With r2SCAN, we obtain for Ca3TiCAs2 in P-6m2 (remark: not the ground state; doubtful: it includes the strain energy of another functional's geometry) an energy of formation of -0.56 eV/atom.
Calculations on GeGa2Te4 in I-4m2 with rev-vdW-DF2 (remark: doubtful: it includes the strain energy of another functional's geometry) yield an energy of formation of -0.06 eV/atom.